Calculated properties

ScAsS (space group Pnma)
functional: r²SCAN
net magnetization: 0.00 μ_B/atom

Nb1 Pt2 Zn1 (space group I4/mmm)
functional: r²SCAN
remark: the magnetic order is undecided
net magnetization: 0.18 μ_B/atom